ordered Zr0.25Ti0.75Se3 (Cm, No. 8) by HSE06+D3 -> smallest first-neighbour distance of zirconium 2.676 Å, maximum first-shell bond length around zirconium 2.873 Å
TiZrVTe6 (Cm) by r2SCAN+rVV10 -> smallest first-neighbour distance of zirconium 2.846 Å, maximum first-shell bond length around zirconium 2.915 Å